Simulation summary

## gas-phase ligand exchange Ru(CH2CHCH2)2(cod) + BH3 → RuH(CH2CHCH2)(cod) + BH2CH2CHCH2, cod: 1,5-cyclooctadiene
ωB97M-V//ωB97X-D3(BJ) results
remark: not checked against measurements
ΔHr(T = 298 K): 52.3 kJ mol⁻¹
ΔG_rxn (100 °C, 1 bar): 23.5 kJ mol⁻¹
ΔG_rxn (200 °C, 1 bar): 16.2 kJ mol⁻¹
ΔG_rxn (300 °C, 1 bar): 9.1 kJ mol⁻¹
ΔG_rxn (400 °C, 1 bar): 2.0 kJ mol⁻¹

## Si [Fd-3m], Be on Si's site at the 90° Shockley partial, Burgers vector 1/6⟨112⟩, line along ⟨110⟩, glide plane (111), core structure: glide set, with the double-period reconstruction, one defect per 15.4 Å of line
r2SCAN results
d_min(Be–X) in bulk, X = any neighboring atom, charge state -2: 2.21 Å
Löwdin charge of Be in the bulk, charge state -2: 1.36 e